[r²SCAN+U] tetragonal MoO2: max. atomic moment = 1.24 μ_B, magnetisation μ_0M = 0.67 T, absolute value of the spin polarization at E_F = 100 %, ferromagnetic stabilization energy relative to the lowest competing magnetic order = 95 meV per magnetic atom
[r²SCAN+U] CuFeRu2O6 (Ibca): max. atomic moment = 3.86 μ_B, magnetisation μ_0M = 0.11 T, absolute value of the spin polarization at E_F = 100 %, ferromagnetic stabilization energy relative to the lowest competing magnetic order = -84 meV per magnetic atom
[r²SCAN] Hf6CrMn3Ga2N2 (R-3m): max. atomic moment = 3.41 μ_B, magnetisation μ_0M = 0.00 T, absolute value of the spin polarization at E_F = 0.00 %
[r²SCAN] Ti3NbSe2 (P4mm): max. atomic moment = 0.77 μ_B, magnetisation μ_0M = 0.00 T, absolute value of the spin polarization at E_F = 0.00 %, ferromagnetic stabilization energy relative to the lowest competing magnetic order = -26 meV per magnetic atom
[r²SCAN+U] MoAsO4 (P21/c): max. atomic moment = 0.43 μ_B, magnetisation μ_0M = 0.00 T, ferromagnetic stabilization energy relative to the lowest competing magnetic order = -6 meV per magnetic atom
[GGA-PBEsol] TiNb3S6 (Cmc21): max. atomic moment = 0.39 μ_B, magnetisation μ_0M = 0.04 T, absolute value of the spin polarization at E_F = 37 %, ferromagnetic stabilization energy relative to the lowest competing magnetic order = 6 meV per magnetic atom
[r²SCAN] ZrTi2Ru (F-43m): max. atomic moment = 1.32 μ_B, magnetisation μ_0M = 0.47 T, absolute value of the spin polarization at E_F = 14 %, ferromagnetic stabilization energy relative to the lowest competing magnetic order = 15 meV per magnetic atom
[r²SCAN+U] OsVO4 (I41md): max. atomic moment = 1.03 μ_B, magnetisation μ_0M = 0.00 T, ferromagnetic stabilization energy relative to the lowest competing magnetic order = -25.1 meV per magnetic atom
[r²SCAN+rVV10] ScMoSbO6 (Cmmm) (remark: the magnetic order is undecided): max. atomic moment = 1.02 μ_B, magnetisation μ_0M = 0.00 T
[r²SCAN] Mn2Al5 (P4/mbm): max. atomic moment = 2.62 μ_B, magnetisation μ_0M = 0.53 T, absolute value of the spin polarization at E_F = 22 %, ferromagnetic stabilization energy relative to the lowest competing magnetic order = 10 meV per magnetic atom
[GGA-PBEsol] L10 MnRh (P4/mmm): max. atomic moment = 2.79 μ_B, magnetisation μ_0M = 0.00 T, absolute value of the spin polarization at E_F = 0.00 %, ferromagnetic stabilization energy relative to the lowest competing magnetic order = -299 meV per magnetic atom [observed: ordered moment = 2.3 μB (tetragonal CuAu (L1_0) type, for Mn, 77 K, neutron diffraction)]
[r²SCAN+U] FeZrO4 (Pc): max. atomic moment = 3.88 μ_B, magnetisation μ_0M = 0.00 T, ferromagnetic stabilization energy relative to the lowest competing magnetic order = -223 meV per magnetic atom
[r²SCAN+U] Mg11Ni2Mn7Ge10O40 (R-3m): max. atomic moment = 4.20 μ_B, magnetisation μ_0M = 0.00 T, ferromagnetic stabilization energy relative to the lowest competing magnetic order = -47 meV per magnetic atom
[r²SCAN] La3B2 (Pm): max. atomic moment = 0.26 μ_B, magnetisation μ_0M = 0.03 T, absolute value of the spin polarization at E_F = 4 %
[r²SCAN] LiZrCo4 (F-43m): max. atomic moment = 1.66 μ_B, magnetisation μ_0M = 0.78 T, absolute value of the spin polarization at E_F = 70 %, ferromagnetic stabilization energy relative to the lowest competing magnetic order = 71.4 meV per magnetic atom
[r²SCAN] GdCu3O3 (Pnna): max. atomic moment = 6.85 μ_B, magnetisation μ_0M = 0.00 T, ferromagnetic stabilization energy relative to the lowest competing magnetic order = -4 meV per magnetic atom
[r²SCAN+rVV10] Bi2NiSiS6 (P21/c): max. atomic moment = 1.40 μ_B, magnetisation μ_0M = 0.00 T, ferromagnetic stabilization energy relative to the lowest competing magnetic order = -4 meV per magnetic atom
[r²SCAN+U+rVV10] YFeAsO6 (P42/mmc): max. atomic moment = 3.80 μ_B, magnetisation μ_0M = 0.00 T, absolute value of the spin polarization at E_F = 0.00 %, ferromagnetic stabilization energy relative to the lowest competing magnetic order = -10 meV per magnetic atom
[r²SCAN+U] BiFe2TaO8 (Imm2): max. atomic moment = 4.00 μ_B, magnetisation μ_0M = 0.00 T, ferromagnetic stabilization energy relative to the lowest competing magnetic order = -89.9 meV per magnetic atom
[r²SCAN] VWSn2 (C2/m): max. atomic moment = 2.14 μ_B, magnetisation μ_0M = 0.00 T, absolute value of the spin polarization at E_F = 1 %, ferromagnetic stabilization energy relative to the lowest competing magnetic order = -73 meV per magnetic atom
[r²SCAN] Ti3Ta3Mn6Ge2Si4 (P-62m) (remark: the magnetic order is undecided): max. atomic moment = 3.06 μ_B, magnetisation μ_0M = 0.00 T, absolute value of the spin polarization at E_F = 0.00 %, ferromagnetic stabilization energy relative to the lowest competing magnetic order = -3 meV per magnetic atom
[HSE] ZnMnO2 (P3m1): max. atomic moment = 3.99 μ_B, magnetisation μ_0M = 0.00 T, ferromagnetic stabilization energy relative to the lowest competing magnetic order = -121 meV per magnetic atom
[r²SCAN+U] AlCrO3 (R-3): max. atomic moment = 2.41 μ_B, magnetisation μ_0M = 0.00 T, ferromagnetic stabilization energy relative to the lowest competing magnetic order = -76 meV per magnetic atom
[r²SCAN] Co3Si (Cmcm): max. atomic moment = 1.93 μ_B, magnetisation μ_0M = 0.95 T, absolute value of the spin polarization at E_F = 3 %, ferromagnetic stabilization energy relative to the lowest competing magnetic order = 47 meV per magnetic atom